DFT results

Crystal	Space group	Case	Theory	Remark	Result
Lu3N2	P-3m1, #164	-	r2SCAN	-	heat of formation -1.62 eV per atom
Rh5Mo	P-62m, #189	-	LDA	-	volume 13.5 Å3/atom
PbCdPAs	R3m, #160	constrained to the CdSnPAs lattice	r2SCAN	-	near-Fermi-level density of states (DOS, window half-width ≈ 0.2 eV) 0.110 states/eV per atom
SrPdO3	C2/m	-	MACE-MPA-0 (machine-learned potential)	-	B0 86 GPa
Gd3GaO	Pm-3m	-	HSE06	not the ground state	computed E_gap 0.00 eV
Sr2AgGa3	Pmm2	-	optB88-vdW	doubtful: it relaxed to a cell whose proportions differ from the given one's by over 8%	computed E_gap 0.00 eV
ZnRu2Ce2	Immm, #71	-	LDA (VWN)	-	near-Fermi-level density of states (DOS, window half-width ≈ 0.2 eV) 1.389 states/eV per atom
Bi2S2Te	C2/m, #12	+1.5% uniaxial deformation along [100], cell otherwise fixed	r²SCAN+D3(BJ)	-	average nearest-neighbor distance 2.847 Å; shortest S nearest-neighbour distance 2.750 Å; longest S bond length in the first coordination shell 2.769 Å
Sr2LiAsO	P4/mmm, #123	-	SCAN	doubtful: the gap is so narrow that the bands may be inverted	CBM effective mass 0.20 m_0
InCu3Ba	I4mm, #107	constrained to the BaAg3In lattice	HSE06	-	computed E_gap 0.00 eV
MoTaNbC3	P4mm	-	r2SCAN	-	near-Fermi-level density of states (DOS, window half-width ≈ 0.4 eV) 0.433 states/eV per atom
AlGaZn2La	Imm2, #44	-	PBEsol	-	near-Fermi-level density of states (DOS, window half-width ≈ 0.2 eV) 0.289 states/eV per atom